| Compound | Space group | System | Theory | Remark | Result | observed |
|---|---|---|---|---|---|---|
| In5P2As2Sb | Imm2 | - | DFT (r2SCAN) | without LO-TO splitting | highest-frequency Γ mode without LO–TO splitting 305 cm^-1 | - |
| CuAlSnSe4 | I-4 | +2% biaxial strain in the (001) plane | DFT (r2SCAN) | without LO-TO splitting | highest-frequency Γ mode without LO–TO splitting 341 cm^-1 | - |
| BaCaAuAs | F-43m | - | DFT (PBEsol) | - | conduction-band effective mass 0.11 m_e | - |
| Cu3AsSe3S | R3m | at 4 GPa | DFT (PBEsol) | - | mean atomic volume 19 Å3/atom | - |
| sphalerite zinc telluride | - | -1.6% uniaxial strain along [111] | v2-sregTM | - | theoretical min. direct gap 1.586 eV | unstrained ZnTe (F-43m): band gap 2.2 eV (approximate) |
| Ir3Mg | Cmmm | on the lattice of Ir3Zn | DFT (PBEsol) | - | electron-phonon resistivity at 300 K 12 uOhm cm | - |
| Li9NTe3 | Pm-3m | - | DFT (PBEsol) | without LO-TO splitting | highest-frequency Γ mode without LO–TO splitting 500 cm^-1 | - |
| Hf3NbC4 | Cmmm | - | DFT (PBEsol) | - | lowest optical-branch frequency at the BZ center (negative for an imaginary mode) 139.3 cm^-1; EPC constant λ 0.392; electron mean free path at 300 K 9.479 nm | - |